Computed values

According to LAK on r2SCAN geometries, an O atom (neighbours Ga at 1.83 Å (which has 3 O), Ga at 1.85 Å (4 O), Zn at 1.91 Å (4 O); 2.95 Å from the defect) at an O vacancy (charge +1; the missing O was bonded to 1 Ga and 2 Zn; nearest metals Ga at 1.8 Å, Zn at 2.1 Å, Zn at 2.2 Å, Ga at 2.9 Å and Ga at 3.3 Å) in non-crystalline Ga-Zn oxide of metal composition Ga:Zn = 1:1 (remark: not checked against measurements; a learned potential made the glass; this form is never the stable one in HSE06) has an isotropic ¹⁷O hyperfine coupling of -104 MHz, a principal ¹⁷O hyperfine value (smallest in size) of -95.0 MHz, a principal ¹⁷O hyperfine value (middle in size) of -95.0 MHz and a principal ¹⁷O hyperfine value (largest in size) of -123 MHz.
At the rev-vdW-DF2//r2SCAN+rVV10 level, the reaction HfCl4 → HfCl4* (between the inhibitors) at a full inhibitor layer of (dimethylamino)trimethylsilane (bound by SiMe3(NMe2) → SiC5H14N* + ½ H2; 2.0 per nm²) on bare (0001) face of cobalt (1.47 nm² cell) (remark: not checked against measurements; the inhibitors move aside, over an unknown barrier; the top may be a constrained point on the way into the layer) shows a transition-state energy (relative to the separated reactants) of -0.39 eV and an activation barrier (from the adsorbed state) of 0.15 eV.
According to harmonic transition-state theory on optB88-vdW//rev-vdW-DF2, the reaction Ru(hfac)* + O* → Ru(CF3C(O)CC(CF3)O)* + OH* on Ru(0001) (hfac: hexafluoroacetylacetonate) (remark: the same calculation in rev-vdW-DF2 missed its lab check on barriers; the barrier may be far too high, as the path may not begin at the reactant's lowest pose) has a log10 of the forward rate constant in s⁻¹ (200 °C, per site at unit coverages) of -1.9, a log10 of the forward rate constant in s⁻¹ (300 °C, per site at unit coverages) of 0.7, a log10 of the forward rate constant in s⁻¹ (400 °C, per site at unit coverages) of 2.6 and a log10 of the backward rate constant in s⁻¹ (300 °C, per site at unit coverages) of 4.7.
At the LC-ωPBE-D3(BJ)/SMD//B3LYP-D4 with no outer waters level, the aqueous conversion of [Sn(C2O4)(H2O)2] (distorted seesaw, singlet, ligand bound by 2 carboxyl O) to [Sn(C2O4)(H2O)] (trigonal pyramidal, singlet, ligand bound by 2 carboxyl O) (balanced by liquid water; ligand, in any protonation state: oxalate) (remark: not checked against measurements) shows a standard Gibbs energy change at 25 °C of 1.6 kJ/mol.
According to harmonic transition-state theory on RPBE//rev-vdW-DF2, the reaction cyclo[CCHCHCHCH]* → cyclo[CCCHCHCH]* + H* on Al/Sc-terminated Al3Sc(111) precovered with 13.8 Al per nm² (1.16 nm² cell) (remark: the surface itself rearranges; an adsorbed state may be short-lived) has a log10 of the backward rate constant in s⁻¹ (300 °C, per site at unit coverages) of 7.4.
At the r2SCAN with HSE06 band edges level, the Cu_Sr defect in tausonite (O3SrTi) (remark: this method missed its lab check) shows a highest stable charge of 1 e and a lowest stable charge of -1 e.
According to CCSD(T)//ωB97X-D3(BJ), gaseous TaF (name: tantalum monofluoride) (remark: not checked against measurements; includes a large, rough spin-orbit shift) has an anion vertical detachment energy of 0.68 eV.
According to a collision-limit estimate on r2SCAN-D4//PBE0-D3(BJ), the gas-phase reaction SbMe2(SMe) → SbMe2 + SMe (remark: not checked against measurements) has a log10 of an upper bound on the high-pressure rate constant in s⁻¹ (200 °C) of -8.5, a log10 of an upper bound on the high-pressure rate constant in s⁻¹ (300 °C) of -3.9 and a log10 of an upper bound on the high-pressure rate constant in s⁻¹ (400 °C) of -0.7.
At the HSE06-D3(BJ)//r2SCAN+rVV10 level, the reaction O-H* + MoO2Cl2 → O-MoO2Cl* + HCl at a full inhibitor layer of ethanol (bound by EtOH + OH* → C2H5O* + H2O; 3.4 per nm²), less one molecule per cell, on W native oxide, modeled as a-WO3 with 4.1 OH/nm² (1.46 nm² cell) (remark: not checked against measurements; one patch of a glass that a learned potential made) shows a reaction energy (from the separated reactants to the adsorbed products) of -0.54 eV and a reaction energy (from the separated reactants to the separated products) of -0.07 eV.
According to r2SCAN + Landauer transport, the bcc W(110) / 4 atomic planes of bcc Ta(110) / fcc Cu(111) junction (listed from the bottom up, matched at 7:7:9 surface cells, strained by up to 3.8%, each crystal's close-packed rows turned from the last one's by 0° then 6°) (remark: this method missed its lab check on sharp joins of pure metals; an idealized interface) has a specific resistance of 3.60 fΩ m², a mean electron reflection probability (incident from the lower W) of 73.0 %, a mean electron reflection probability (incident from the upper Cu) of 80.8 % and a Landauer conductance per area of 0.2134 ×10¹⁵ S/m².
At the transition-state theory on ωB97M-V//PBE0-D3(BJ) level, the gas-phase reaction Sb(OEt)3 + HF → SbF(OEt)2 + EtOH (remark: not checked against measurements; the reactants first form a complex; the barrier from the reactants' complex may be much higher) shows a log10 of the rate per molecule in s⁻¹ under 100 Pa of the co-reactant (200 °C) of 3.6, a log10 of the rate per molecule in s⁻¹ under 100 Pa of the co-reactant (300 °C) of 3.3 and a log10 of the rate per molecule in s⁻¹ under 100 Pa of the co-reactant (400 °C) of 3.1.
According to r2SCAN meta-GGA, the Cl_O defect in bixbyite In2O3 (in its lowest form at each charge) (remark: not checked against measurements) has a lowest principal value of the elastic dipole (positive if it expands the crystal) (charge +1, Fermi level at the valence band top) of 8.8 eV, a middle principal value of the elastic dipole (positive if it expands the crystal) (charge +1, Fermi level at the valence band top) of 11.5 eV and a highest principal value of the elastic dipole (positive if it expands the crystal) (charge +1, Fermi level at the valence band top) of 18.7 eV.